Simulation summary

gas-phase reaction Sn(OEt)2 → SnH(OEt) + MeCHO by r2SCAN-D4//PBE0-D3(BJ) (remark: not checked against measurements) -> enthalpy of reaction at 298 K 157.5 kJ mol⁻¹
O₂Si-back-bonded Si dangling bond near the SiO2/Si(001) interface of model 2, 0.9 Å into the amorphous SiO2 from interface 1, total charge 0, reaction: Si• + NH3 → Si-NH2 + H by r2SCAN (remark: one path at one site in one model; the bonds that change differ from those named; the released atom ends up bonded, not free; not checked against measurements) -> transition-state energy relative to the isolated neutral dangling bond and gas-phase NH3 0.52 eV